DFT results

| formula | case | method | remark | result |
|---|---|---|---|---|
| V(OH)⁺ formation from gas-phase VO(OH) (e⁻ + VO(OH) → V(OH)⁺ + O + 2e⁻) | - | CCSD(T)//ωB97X-D3(BJ) | not checked against measurements; some of this molecule's thresholds have a large triples correction | thermochemical threshold energy at 0 K 13.47 eV |
| clean C54-TiSi2(001) slab | surface Si atom (bonded to 4 Ti and 3 Si, and to Si of the adsorbate; level with the adsorbate-free surface's top heavy atom) beside reacted SiH2(NHtBu)2 (split into C8H21N2Si (on Si and Ti) and H (on Si)), 0.64 nm⁻² coverage | PBEsol ΔSCF on r2SCAN+rVV10 geometries | its lab check passed, but had no case like this; the thin slab distorts; the surface is metastable, as it has a lower form; other products may be lower | core-level Si 2p3/2 binding energy (from the Fermi level, calibrated to one measured line) 99.39 eV; core-level Si 2p3/2 binding-energy shift (relative to the substrate's own line) 0.23 eV |
| *CH2CH → *C2H2 + *H over Rh(211) | - | r2SCAN+rVV10//rev-vdW-DF2 | not checked against measurements; the slab's lower magnetic state isn't used | reaction energy (each species adsorbed separately) -0.64 eV |
| Sc/Si-terminated ScSi(010) surface with a layer of adsorbed CH3O (lattice parameters c < a < b) | surface cell area 1.16 nm² | r2SCAN+rVV10//rev-vdW-DF2 | not checked against measurements; the surface itself rearranges; the program warned about an electronic state | mean formation energy per adsorbate (7.7 per nm², against CH4(g), H2O(g) and H2(g)) -0.51 eV; mean formation energy per adsorbate (8.6 per nm², against CH4(g), H2O(g) and H2(g)) -0.42 eV |